Calculated properties

CHGNet 0.3.0+D3(BJ) (machine-learned potential) run on C5H10CdN4O4S2 [P212121], at 2 GPa (remark: without LO-TO splitting) finished: highest optical phonon frequency at Γ = 3305 cm^-1
DFT (PBEsol) run on BaB2HfO6 [#148] (remark: without LO-TO splitting) finished: highest optical phonon frequency at Γ = 1247 cm^-1
DFT-LDA run on potassium vanadium selenide (KVSe2) [#194] (remark: without LO-TO splitting) finished: highest optical phonon frequency at Γ = 363 cm^-1
PET-OMAD-S (machine-learned potential) run on TiMoCN [P4/mmm], on the lattice of TiZrCN (remark: without LO-TO splitting) finished: highest optical phonon frequency at Γ = 491 cm^-1
DFT (PBEsol) run on uranium iridium boride (UIr3B2) [#191], +0.5% strain applied along the [0001] axis (remark: without LO-TO splitting) finished: highest optical phonon frequency at Γ = 664 cm^-1
PET-MAD-S 1.6 (machine-learned potential) run on Ag5SbTe4 [#12] (remark: without LO-TO splitting) finished: highest optical phonon frequency at Γ = 168 cm^-1
r2SCAN meta-GGA run on strontium boride (SrB6) [#221], -0.75% strain applied along the [110] axis (remark: without LO-TO splitting) finished: highest optical phonon frequency at Γ = 1215 cm^-1
PET-OMat-S (machine-learned potential) run on Nb-Mn compound Nb6Mn7 [#166] (remark: without LO-TO splitting) finished: highest optical phonon frequency at Γ = 283 cm^-1